intermetallic TaAu$_{4}$ [I4/m] by DFT (r2SCAN) → magnetic moment 0.00 μB per atom